Computed values

Cl abstraction by adsorbed Al(CH$_3$CH(CH$_2$)CH$_3$)2 from CuCl* on Al/Cu-terminated η2-CuAl(001) (lattice axes ordered b < c < a), forming Al(CH$_3$CH(CH$_2$)CH$_3$)2Cl* and Cu*
functional: rev-vdW-DF2
Cu-Cl distance in the transition state (breaking bond): 2.48 Å
Al-Cl distance in the transition state (forming bond): 3.15 Å
magnitude of the transition state's imaginary frequency (rigid slab): 46 cm-1
net Bader charge on the adsorbate in the transition state: -0.94 e
zero-point correction to the forward barrier: -0.01 eV